Computed values

Compound; Symmetry; Case; Method; Remark; Surface energy σ [J/m²]
(010)-oriented ordered Hf0.5Zr1.5N surface; Amm2; 11.4 Å film; LDA; doubtful: it includes the strain energy of another functional's geometry; 2.53